{"formula": "PdCrO4", "sg": "Cmmm", "case": "at 300 K", "xc": "DFT-r2SCAN", "median speed (heat carriers along the worst direction) [km/s]": 3.2, "median lifetime (heat carriers along the worst direction) [ps]": 14}
{"formula": "CaMg2P2O8", "sg": "P-3, No. 147", "xc": "DFT-r2SCAN", "mean phonon frequency (Ca) [cm-1]": 204, "mean phonon frequency (Mg) [cm-1]": 353, "mean phonon frequency (P) [cm-1]": 650, "mean phonon frequency (O) [cm-1]": 507}